At₂Ho₂Si (#166) | HSE06 (remark: 4f levels left out) | calculated minimum direct band gap 0.87 eV
As₂CaCr₂ (#139) | r2SCAN | maximum sphere-projected spin moment 3.08 Bohr magnetons